DFT results

When Cd₂ZnSeTe₂ in C222 is calculated with PET-OMAD-S (machine-learned potential), the V/N is 27 Å³/atom.

We ran PBEsol on TaWMoN3 in R3 and found that its V/N is 10 Å³/atom.